{"formula": "gaseous Ru(allyl)Br⁺", "case": "quartet, cation of: (allyl)bromoruthenium", "xc": "B2GP-PLYP-D3(BJ)//ωB97X-D3(BJ)", "remark": "a ground state's spin is unsure", "change in electronic energy from quartet to doublet [eV]": -0.09}
{"formula": "gaseous Hf(OMe)3(SMe)", "case": "name: (methanethiolato)trimethoxohafnium", "xc": "r2SCAN-D4//ωB97X-D3(BJ)", "remark": "not checked against measurements", "vertical ionization energy [eV]": 8.08, "adiabatic ionization energy (AIE) [eV]": 7.83}
{"formula": "Pd vacancy in amorphous Pd80Si20", "case": "mean across local environments, one per site", "xc": "r²SCAN", "remark": "not checked against measurements; a learned potential made the glass; sites were chosen for an easy hop of the host's atom", "E_f (vs. bulk Pd) [eV]": 1.36}
{"formula": "isolated Cu adatom on W(110) with 25% Sb in the top layer", "xc": "r2SCAN+rVV10", "remark": "this method missed its lab check on metal adatoms; the added element's arrangement is assumed", "energy of adsorption from the free atom (negative for stable adsorption) [eV]": -3.418}
{"formula": "a-InGaZnO (In:Ga:Zn = 5:1:3)", "case": "Zn atom (neighbours O at 1.92, 1.95 and 1.99 Å; H at 1.71 Å; nearest metal In at 3.21 Å; 1.71 Å from the defect) at interstitial H (charge -1; as H on metal; nearest metals Zn at 1.7 Å, In at 1.9 Å, In at 2.9 Å, Zn at 3.1 Å and In at 3.5 Å)", "xc": "HSE06 on r2SCAN geometries", "remark": "such values missed their lab check; a learned potential made the glass; usually not the lowest form at this charge; includes a lasting rearrangement of the glass", "electric quadrupole interaction constant C_Q(⁶⁷Zn) [MHz]": -13.6, "quadrupolar asymmetry parameter η_Q": 0.76}
{"formula": "gaseous Pt(C2H4)(CO)2", "case": "name: dicarbonyl(ethylene)platinum", "xc": "binary-encounter-Bethe (BEB) theory on Hartree-Fock orbitals with an ωB97M-V threshold", "remark": "not checked against measurements; Hartree-Fock's electronic state may differ from DFT's", "peak electron-impact TICS [Å²]": 15.8, "electron energy at which the ionization cross section peaks [eV]": 84}
{"formula": "substitutional fluorine impurity (F_O) in an amorphous oxide of In and Ga in the atomic ratio 1:2", "case": "on a fourfold O site with Ga (1.89, 2.10 Å) and In (2.21, 2.24 Å) neighbors in the pristine host, Fermi energy at the conduction band edge, with respect to ½F2 and ½O2", "xc": "HISS", "remark": "a learned potential made the glass; not checked against measurements; one site in one model; includes a lasting rearrangement of the glass", "ΔE_f (charge -1) [eV]": 0.04}
{"formula": "Ta", "sg": "Im-3m", "case": "freestanding [111]-oriented nanowire, 1.73 nm in diameter,, 37 atoms in one repeat length", "xc": "PBEsol on rescaled r2SCAN geometries", "remark": "this method missed its lab check on elements' work functions", "Φ [eV]": 4.42}
{"formula": "gas-phase reaction Co(CO)2(NO)(OH2) → Co(CO)2(NO) + H2O", "xc": "PBE0-D3(BJ)", "remark": "this method missed its lab check", "reaction enthalpy for bond cleavage at 298 K [kJ/mol]": 51.5, "ΔS of reaction at T = 298 K and p = 1 bar [J/(mol K)]": 132}
{"formula": "Al3Sc", "sg": "Pm-3m", "case": "Ti_Sc at the (111) APB, one half-crystal displaced by 1/2[1-10] relative to the other", "xc": "PBEsol on r2SCAN geometries", "remark": "not checked against measurements; the reference site may not be converged", "segregation energy at the site closest to the fault plane (negative = bound) [eV]": -0.243}
{"formula": "Ga-Zn-O in the amorphous phase (Ga:Zn at. ratio 2:1)", "case": "Ga atom (neighbours O at 1.82, 1.85, 1.89 and 1.96 Å; nearest metal Zn at 2.87 Å; 1.78 Å from the defect) at an O vacancy (charge +1; the missing O was bonded to 3 Ga; nearest metals Ga at 1.6 Å, Ga at 1.8 Å, Ga at 1.9 Å, Ga at 3.3 Å and Zn at 3.5 Å)", "xc": "LAK on r2SCAN geometries", "remark": "a learned potential made the glass; it may ionize in a larger cell; this form is never the stable one in HSE06", "s-channel spin population in the atom's projector augmented-wave sphere [electrons]": 0.006, "α minus β p-electron population in the atom's PAW sphere [electrons]": 0.000, "on-site d spin population (PAW sphere) [electrons]": 0.001}
{"formula": "perovskite SrSnO3", "case": "(001) film at +3% biaxial strain, space group Pnma, pseudocubic axes a ≤ b", "xc": "PBEsol on r2SCAN+rVV10 geometries", "remark": "not checked against measurements", "mean Born effective charge Z*_aa of O [e]": -2.31, "average O Born charge Z* parallel to b [e]": -2.31, "average c-axis Born charge of oxygen [e]": -2.22}
{"formula": "O vacancy with added N near the amorphous HfO2/amorphous InGaZn4O7 interface", "case": "within non-crystalline HfO2, 0.2 Å from interface no. 1", "xc": "r²SCAN", "remark": "one site in one model; the defect moves or rebonds away from this site; a lower structure may be missing; not checked against measurements", "energy released on binding a free N atom, with the Fermi level at the conduction-band minimum of amorphous InGaZn4O7 [eV]": 1.30}
{"formula": "CF2 adsorbed on Ge(100)-(2×1), with one H on each dimer atom", "case": "coverage 0.78 per nm², reacted: CHF2 (with H from the surface, on Ge)", "xc": "RPBE-D3//r2SCAN+rVV10", "remark": "not checked against measurements; other products may be lower", "ΔE_ads, reactive, from the gas phase (exothermic < 0) [eV]": -2.44}
{"formula": "one Ru atom on free-standing monolayer 1H-MoSe2 with a vacancy of one Mo and all its six Se neighbours", "xc": "HSE06+rVV10 on r2SCAN+rVV10 geometries", "remark": "not checked against measurements; the empty opening is metastable; a trap on the path costs more to leave; leaving the opening costs more; this method shows no barrier at that structure", "penetration barrier through the sheet from the landing site [eV]": -0.09}
{"formula": "tetragonal (P42/nmc) ZrO2 doped with 6.25 at.% Te (cation basis)", "case": "zero external stress, random alloy modelled by one Zr30Te2O64 SQS", "xc": "r2SCAN+rVV10", "density (ρ) [g/cc]": 6.115, "effective polar-mode frequency [1/cm]": 195}
{"formula": "clean TiN(100)", "case": "bis(ethylbenzene)molybdenum adsorbed on a full inhibitor layer of pyridine (bound by pyridine → C5H4N* + ½ H2; 4.5 per nm²), 1.78 nm² of surface per supercell", "xc": "optB88-vdW//r2SCAN+rVV10", "remark": "not checked against measurements; a structure isn't fully relaxed; its electronic state is in doubt", "molecular adsorption energy (negative if bound) [eV]": -0.88}
{"formula": "6-atom tungsten nucleus on the clean α-MoO3(010) surface", "case": "energetically preferred 3D or upright adsorption geometry", "xc": "r2SCAN+rVV10", "remark": "an atom lies within the surface", "shortest W-W internuclear distance in the cluster [Å]": 2.40, "shortest adsorbate–O(surface) distance [Å]": 1.84, "cluster charge by Bader (QTAIM) partitioning [e]": 6.80, "cluster-projected net spin moment, Hirshfeld scheme [Bohr magnetons]": 0.2, "adhesion energy relative to the free cluster frozen in its supported geometry (positive = bound) [eV]": 21.28}
{"formula": "initially clean Si(111)-(2×2) adatom–rest-atom surface after adsorption of 10.4 H atoms per nm²", "case": "reaction H(g) → H(surface), periodic surface cell, 1.53 nm² in area", "xc": "rev-vdW-DF2//r2SCAN+rVV10", "remark": "r2SCAN+rVV10 missed its lab check on metals; a rebuilt layer, which a real surface needn't reach", "mean ΔE_rxn from zero up to this coverage [eV]": -3.13}
{"formula": "clean MgO(100) surface", "case": "etch step CH3F(g) → CH3 (on 1 O) + F (on 1 Mg) (CH3F breaking its C-F bond), simulation box with 1.41 nm² in-plane area", "xc": "RPBE//r2SCAN+rVV10", "remark": "not checked against measurements", "intrinsic activation barrier (referenced to the adsorbed reactants) [eV]": 2.20, "E_TS (relative to separated reactants) [eV]": 2.26, "ΔE‡_rev [eV]": 2.04, "ΔE‡_overall (maximum of E_j − E_i with state j after state i) [eV]": 2.26}
{"formula": "interstitial N at the (211) twin boundary in θ-CuAl2", "case": "boundary loaded with 1.36 solute atoms per nm²", "xc": "GGA-PBEsol", "remark": "not checked against measurements; may include another fault beside the boundary", "segregation energy relative to the equivalent site in bulk CuAl2 (negative if bound), most stable site [eV]": -0.24}
{"formula": "Gd-substituted wurtzite AlN (16.7% cation-site substitution)", "case": "(0001) film, in-plane biaxial strain +1%, a single quasi-random Al40Gd8N48 configuration", "xc": "r2SCAN+rVV10", "remark": "the same calculation in HSE06 missed its lab check; 4f levels left out", "calculated bandgap (counting any defect levels) [eV]": 3.65}
{"formula": "dried amorphous SiO2, with strained, exposed Si and 1.4 free OH per nm²", "case": "C atom (in C4H12NSi; bonded to 3 H and C; one of 2 alike) of reacted SiH2(NEt2)2 (split into C4H12NSi (on O) and C4H10N (on Si)), coverage 0.69 per nm²", "xc": "PBEsol ΔSCF on r2SCAN+rVV10 geometries", "remark": "its lab check passed, but had no case like this; one small patch, and a learned potential made the glass; the surface is metastable, as it has a lower form; other products may be lower", "C 1s BE (vs. E_vac of the adsorbate-free surface, one-point calibration to experiment) [eV]": 290.47}
{"formula": "ferroelectric Pca2_1 Hf0.5Zr0.5O2(001) film sandwiched between Mo(110) electrodes under short-circuit conditions", "case": "8 cation planes thick, ordered alloy, bcc Mo strained to fit the film, abrupt single-domain model, polarization counted from cubic fluorite, with Ti in place of all the outermost cations at its top interface, at the bottom electrode", "xc": "PBEsol on r2SCAN+rVV10 geometries", "remark": "the same calculation in r2SCAN+rVV10 missed its lab check; includes any change in the interface's bonding", "change in the interfacial barrier E_C − E_F on ferroelectric switching (P away from minus toward the electrode) [eV]": 0.23}
{"formula": "CH2-bridged OSG (SiCOH) with CH2 at 25% of the bridging sites (modeled as Si32C16O48H32)", "case": "reaction Si-O + H2O → Si-OH + H-O of one molecule with one Si-O bond, representative scissile bond of 1.64 Å, attacked Si center bearing 2 O and 2 C, departing O 2-fold coordinated by Si with a bond angle of 131°", "xc": "r2SCAN+rVV10", "remark": "this method missed its lab check on reaction energies; the glass is a bond-switching model", "reaction energy ΔE referenced to the isolated molecule and the bare glass, negative if favorable [eV]": 0.82}
{"formula": "aqueous [Ga(HO2)2(H2O)4]⁺", "case": "octahedral, singlet, ligand bound by 2 O, protonated at O ×2; ligand, in any protonation state: peroxide", "xc": "B3LYP-D4/C-PCM with no outer waters", "r(O–H) for the most positive H [Å]": 0.973, "zero point energy E_ZP [kJ/mol]": 354.3, "number of atoms directly bonded to the gallium atom": 6}
{"formula": "In2O3 in the amorphous phase", "case": "hydroxyl's O at interstitial H (charge -1; with two electrons trapped on metals)", "xc": "r2SCAN ΔSCF", "remark": "a learned potential made the glass; most sites may ionize in a larger cell; some sites aren't minima in HSE06; most sites include a lasting rearrangement of the glass; most sites are probably less stable than at charge +1", "1σ spread of the O 1s core-level binding-energy shift over 16 sites [eV]": 0.25}
{"formula": "hexagonal BN", "case": "point defect Ta_B", "xc": "G₀W₀@r2SCAN + r2SCAN+rVV10 relaxation energies", "remark": "spin-orbit coupling matters here, and is left out; less sure for a partly filled d or f shell; an unsure finite-size correction; the host's gap may be too narrow; not converged with the cell's size; not checked against measurements", "(+/2+) charge transition level above the VBM [eV]": 2.25}
{"formula": "AsIn", "case": "point defect Li_In, charge -2, defect conc. 1E20 cm-3, w/o free-carrier scattering", "xc": "r2SCAN + T-matrix and Boltzmann transport", "remark": "this method missed its lab check on dopants that give free carriers; the defect's scattering is probably a little low; the change in the bonds probably reaches beyond the atoms calculated; the host's gap nearly or wholly closes in this functional", "avg. phonon-defect relaxation rate 1/τ_def (f = 0.5 THz) [ns⁻¹]": 0.22, "avg. phonon-defect relaxation rate 1/τ_def (f = 1 THz) [ns⁻¹]": 7.0, "avg. phonon-defect relaxation rate 1/τ_def (f = 1.5 THz) [ns⁻¹]": 44, "avg. phonon-defect relaxation rate 1/τ_def (f = 2 THz) [ns⁻¹]": 73}
{"formula": "α-AlF3(01-12) with one extra AlF3 formula unit", "case": "ligand transfer F* + TiCl4 → Cl* + TiFCl3, which hands Cl to the added Al atom (originally bonded to 5 F), periodic surface cell, 1.92 nm² in area", "xc": "r2SCAN+rVV10", "Cl-Al separation at the saddle point (bond formed in the reaction) [Å]": 2.15, "Ti-F separation at the saddle point (bond formed in the reaction) [Å]": 1.83, "titanium-chlorine distance in the transition-state geometry, for the bond that breaks [Å]": 2.79, "fluorine-aluminum distance in the transition-state geometry, for the bond that breaks [Å]": 2.25, "lower bound on the imaginary-mode wavenumber of the transition state [1/cm]": 70}
{"formula": "cleavage of the CHClBr–Cl bond in gas-phase CHCl2Br", "xc": "ωB97M-V//ωB97X-D3(BJ)", "remark": "not checked against measurements", "D_0 [eV]": 3.19}
{"formula": "a single Mo adatom on bare InP(110)", "xc": "r2SCAN+rVV10", "remark": "functionals disagree on its spin", "d_TS(ad–P), shortest, lowest-barrier hop [Å]": 2.44, "height above the topmost atom of the clean surface at the saddle point of the lowest-barrier hop [Å]": -0.11, "atoms-in-molecules (AIM) charge at the saddle point of the minimum-barrier hop [e]": 0.58, "unsigned Hirshfeld spin moment of the adatom in the transition state for the easiest hop [Bohr magnetons]": 3.32}